Calculated properties

[DFT-HSE06] monoclinic CaMn₂Bi₂(010) surface [#11], 8.1 Å film (remark: not the ground state; doubtful): E_vac − E_F = 3.7 eV
[r2SCAN+SOC] orthorhombic Zr₅Al₂Sn [#69], Sc_Zr (14-fold site), 1 in 20 (remark: doubtful: it includes the strain energy of another functional's geometry): substitution energy = 0.1 eV